{"compound": "Zr2Ti4MoN7", "space_group": "C2/m, No. 12", "system": "(001) facet, film 13.5 angstroms in thickness", "method": "MS0", "remark": "doubtful: it includes the strain energy of another functional's geometry", "surface energy per unit area [J/m^2]": 1.81}
{"compound": "HgP2", "space_group": "P43212, No. 96", "system": "(001) facet, film 4.9 angstroms in thickness", "method": "HISS", "remark": "doubtful: it includes the strain energy of another functional's geometry", "surface energy per unit area [J/m^2]": 0.42}
{"compound": "La3Fe2B2N3", "space_group": "I4/mmm", "system": "(100) surface, 5.5 Å film", "method": "DFT-r2SCAN", "surface energy per unit area [J/m^2]": 1.65}
{"compound": "Sr8N4O", "space_group": "F-43m, No. 216", "system": "(001) facet, film 10.8 angstroms in thickness", "method": "HISS+SOC", "remark": "doubtful: it includes the strain energy of another functional's geometry", "surface energy per unit area [J/m^2]": 0.49}
{"compound": "MgIr4", "space_group": "I4/m, No. 87", "system": "(110) facet, film 4.3 angstroms in thickness", "method": "DFT-HSE06", "remark": "doubtful: it includes the strain energy of another functional's geometry", "surface energy per unit area [J/m^2]": 2.91}
{"compound": "ScCuSnSe2Te", "space_group": "Cmcm, No. 63", "system": "(110) facet, film 11.3 angstroms in thickness", "method": "PET-OMat-S (machine-learned potential)", "surface energy per unit area [J/m^2]": 0.32}
{"compound": "CaNiCN", "space_group": "P4/nmm, No. 129", "system": "(100) facet, film 10.3 angstroms in thickness", "method": "r²SCAN+rVV10", "surface energy per unit area [J/m^2]": 1.76}
{"compound": "alpha-RhBi2", "system": "(001) facet, film 9.3 angstroms in thickness", "method": "DFT-PBEsol", "surface energy per unit area [J/m^2]": 0.82}
{"compound": "vanadium", "space_group": "Fd-3m, No. 227", "system": "(001) facet, film 4.6 angstroms in thickness", "method": "DFT-PBEsol", "surface energy per unit area [J/m^2]": 3.03, "measured": "V (bcc, Im-3m): mean surface energy = 2.5 J/m²"}
{"compound": "K2LaO6At", "space_group": "Fm-3m, No. 225", "system": "(110) facet, film 6.1 angstroms in thickness", "method": "DFT-PBEsol", "surface energy per unit area [J/m^2]": 0.86}
{"compound": "Sc2InN", "space_group": "P63/mmc, No. 194", "system": "(10-10) facet, film 5.6 angstroms in thickness", "method": "DFT-PBEsol", "surface energy per unit area [J/m^2]": 1.65}
{"compound": "IrCoGe2", "space_group": "Fm-3m, No. 225", "system": "(110) facet, film 8.5 angstroms in thickness", "method": "optB86b-vdW+SOC", "remark": "doubtful: it includes the strain energy of another functional's geometry", "surface energy per unit area [J/m^2]": 0.85}
{"compound": "YPd2Si", "space_group": "P63/mmc", "system": "(10-10) surface, 11.0 Å film", "method": "DFT-HSE06", "remark": "doubtful: it includes the strain energy of another functional's geometry", "surface energy per unit area [J/m^2]": 1.66}
{"compound": "YTaO4", "space_group": "I41md", "system": "(110) surface, 7.3 Å film", "method": "sX-LDA", "remark": "doubtful: it includes the strain energy of another functional's geometry", "surface energy per unit area [J/m^2]": 1.16}
{"compound": "Ti5S4", "space_group": "I4/m, No. 87", "system": "(110) facet, film 6.6 angstroms in thickness", "method": "DFT-PBEsol", "surface energy per unit area [J/m^2]": 0.74}
{"compound": "PtCu4Ga", "space_group": "P-3m1, No. 164", "system": "(10-10) facet, film 7.2 angstroms in thickness", "method": "SevenNet-l3i5 (machine-learned potential)", "surface energy per unit area [J/m^2]": 1.09}
{"compound": "PdCuZnAl", "space_group": "F-43m", "system": "(110) surface, 8.4 Å film", "method": "DFT-HSE06", "remark": "doubtful: it includes the strain energy of another functional's geometry", "surface energy per unit area [J/m^2]": 1.30}
{"compound": "Rh2AgZn3", "space_group": "P4/mmm, No. 123", "system": "(101) facet, film 11.5 angstroms in thickness", "method": "DFT-HSE06", "remark": "doubtful: it includes the strain energy of another functional's geometry", "surface energy per unit area [J/m^2]": 1.72}
{"compound": "AuTlS2", "space_group": "P4/mbm, No. 127", "system": "(100) facet, film 11.1 angstroms in thickness", "method": "vdW-DF3-opt2", "surface energy per unit area [J/m^2]": 0.30}
{"compound": "RuRh5Al6", "space_group": "Immm", "system": "(001) surface, 18.9 Å film", "method": "r²SCAN+D3(BJ)-ATM", "surface energy per unit area [J/m^2]": 2.49}
{"compound": "Sr2PtH6", "space_group": "Cmce, No. 64", "system": "(110) facet, film 7.7 angstroms in thickness", "method": "rev-vdW-DF2", "remark": "doubtful: it includes the strain energy of another functional's geometry", "surface energy per unit area [J/m^2]": 0.75}
{"compound": "Mg2LaSnGe", "space_group": "I4mm, No. 107", "system": "(100) facet, film 8.8 angstroms in thickness", "method": "PET-MAD-S 1.6 (machine-learned potential)", "surface energy per unit area [J/m^2]": 1.13}
{"compound": "Tl2HgSiSe4", "space_group": "I-42m, No. 121", "system": "(100) facet, film 11.9 angstroms in thickness", "method": "DFT (LDA)", "remark": "doubtful: it includes the strain energy of another functional's geometry", "surface energy per unit area [J/m^2]": 0.26}
{"compound": "Fe2Pd8Al", "space_group": "C2/m, No. 12", "system": "(100) facet, film 19.8 angstroms in thickness", "method": "DFT-HSE06", "remark": "doubtful: it includes the strain energy of another functional's geometry", "surface energy per unit area [J/m^2]": 1.57}
{"compound": "Ba2RhNi", "space_group": "R3m, No. 160", "system": "(11-20) facet, film 8.5 angstroms in thickness", "method": "BEEF-vdW", "remark": "doubtful: it includes the strain energy of another functional's geometry", "surface energy per unit area [J/m^2]": 0.62}
{"compound": "Ti8ZnSb2", "space_group": "C2/m, No. 12", "system": "(001) facet, film 6.4 angstroms in thickness", "method": "DFT-PBEsol", "surface energy per unit area [J/m^2]": 1.62}
{"compound": "ScRu2Ga2", "space_group": "P4/mbm", "system": "(100) surface, 10.6 Å film", "method": "DFT-PBEsol", "surface energy per unit area [J/m^2]": 2.31}
{"compound": "MnFeAs", "space_group": "F-43m, No. 216", "system": "(110) facet, film 5.7 angstroms in thickness", "method": "DFT-r2SCAN", "remark": "doubtful", "surface energy per unit area [J/m^2]": 1.33}
{"compound": "Sr2PbGe2", "space_group": "Cmmm", "system": "(100) surface, 4.0 Å film", "method": "MACE-MPA-0 (machine-learned potential)", "surface energy per unit area [J/m^2]": 0.59}
{"compound": "Ta3Nb2Au", "space_group": "P4/mmm", "system": "(110) surface, 9.4 Å film", "method": "PET-OMAD-S (machine-learned potential)", "surface energy per unit area [J/m^2]": 2.17}
{"compound": "auricupride (AuCu3)", "system": "(311) facet, film 6.7 angstroms in thickness", "method": "DFT-PBEsol", "surface energy per unit area [J/m^2]": 1.71}
{"compound": "Na3GaI4", "space_group": "I4/mmm, No. 139", "system": "(100) facet, film 6.4 angstroms in thickness", "method": "MACE-MPA-0 (machine-learned potential)", "surface energy per unit area [J/m^2]": 0.08}